Computed values

| crystal | space group | functional | net magnetic moment [μB per atom] |
|---|---|---|---|
| Li2CO3 (lithium carbonate) | Imm2, no. 44 | r²SCAN+rVV10 | 0.00 |
| NiMnTcO4 | Imma | r²SCAN+U | 0.00 |
| AlO6TaTi | P4_2nm, no. 102 | HSE06 | 0.00 |
| NbVP | Pnma | r2SCAN | 0.00 |
| Hg2O (mercurous oxide) | Cmcm, no. 63 | PBEsol | 0.00 |
| MoNiP | P-62m, no. 189 | PBE | 0.00 |
| Cs2Ba(O2)2 | Ibam | r2SCAN | 0.00 |
| BeI4Mg | I-42m, no. 121 | r²SCAN+rVV10 | 0.00 |
| Au2CsKS4 | P4/mbm, no. 127 | r2SCAN | 0.00 |
| Cl3IMgV | P2/m, no. 10 | r²SCAN+U | 0.00 |
| NaH2BCO5 | P-1, no. 2 | r²SCAN+rVV10 | 0.00 |
| Br2CrIK | P4/mbm, no. 127 | r²SCAN+rVV10 | 0.80 |